First-principles data

Ba1 P4 Te2 in Pnma, no. 62, (101) surface plane, terminated by a half-occupied layer of Te, with Ba beneath, from the bulk band edges
functional: r²SCAN+rVV10
E$_{vac}$ − E$_{CBM}$: 3.23 eV

Al1 In1 P2 in P$\bar{4}$m2, no. 115
functional: r²SCAN
average volume per atom: 23.0 Å³/atom

Al2 B2 Ba1 O7 in R32, no. 155, V$_\text{Ba}$
functional: r²SCAN with HSE06 band edges
remark: further charges may be stable
(−/2−) thermodynamic transition level above the valence band edge: 2.44 eV
(−/2−) thermodynamic transition level below the conduction band edge: 3.95 eV

β-GaS
functional: r²SCAN+rVV10 with HSE06 band edges
p-type pinning energy E$_{pin}$(p) − E$_{VBM}$: -0.05 eV
E$_{C}$ − E$_{F}$ at the n-type dopability limit: -0.26 eV